hexagonal intermetallic Mn3Sn (0001) in P6_3/mmc, 8.5 Å film
functional: SevenNet-l3i5 (machine-learned potential)
surface energy γ: 1.25 J m⁻²

KY2AgO4 in C2/m, (010) surface, 5.1 Å film
functional: GGA-PBE
remark: doubtful: it includes the strain energy of another functional's geometry
surface energy γ: 1.24 J m⁻²

geikielite (MgTiO3) in R-3, (11-20) surface, 5.1 Å film
functional: r²SCAN
remark: doubtful: it includes the strain energy of another functional's geometry
surface energy γ: 1.38 J m⁻²

orthorhombic HfTiO4 (hafnium titanium oxide) in Pmma, (100)-oriented surface, 3.9 Å film
functional: WC
remark: doubtful: it includes the strain energy of another functional's geometry
surface energy γ: 0.83 J m⁻²

ZrMoN2 in P-6m2, (11-20) surface, 7.4 Å film
functional: LDA
remark: doubtful: it includes the strain energy of another functional's geometry
surface energy γ: 2.13 J m⁻²

rhombohedral intermetallic Zr2IrAuSn2 (11-20) in R3m, 4.5 Å film
functional: GGA-PBEsol
surface energy γ: 1.68 J m⁻²

alpha-NiS (10-10) in P6_3/mmc, 8.8 Å film
functional: GGA-PBE
remark: doubtful: it includes the strain energy of another functional's geometry
surface energy γ: 0.42 J m⁻²

hexagonal TaMoC2 (tantalum molybdenum carbide) in P-6m2, (11-20)-oriented surface, 5.9 Å film
functional: GGA-PBEsol
surface energy γ: 3.32 J m⁻²

monoclinic Al3GaPAs3 (010) in Cm, 10.0 Å film
functional: SCAN
remark: doubtful: it includes the strain energy of another functional's geometry
surface energy γ: 0.87 J m⁻²

orthorhombic intermetallic Fe2CoPt (001) in Cmcm, 4.1 Å film
functional: EAM (force field)
surface energy γ: 2.32 J m⁻²

ThSi2-type BaGe2 (110), 5.0 Å film
functional: GGA-PBEsol
surface energy γ: 0.54 J m⁻²

orthorhombic intermetallic Ag2CuAl2 (010) in Immm, 3.9 Å film
functional: r²SCAN
remark: doubtful: it includes the strain energy of another functional's geometry
surface energy γ: 1.21 J m⁻²

trigonal ZnHgSeTe (11-20) in P3m1, 12.9 Å film
functional: GGA-PBEsol
surface energy γ: 0.22 J m⁻²

monoclinic intermetallic GaPb2Sn2 (100) in P2/c, 12.2 Å film
functional: GGA-PBE
remark: doubtful: it includes the strain energy of another functional's geometry
surface energy γ: 0.37 J m⁻²

rhombohedral Hf4C3N (11-20) in R-3m, 8.2 Å film
functional: GGA-PBE
surface energy γ: 3.43 J m⁻²

rhombohedral intermetallic AuAg (10-10) in R-3m, 5.9 Å film
functional: WC
remark: doubtful: it includes the strain energy of another functional's geometry
surface energy γ: 1.18 J m⁻²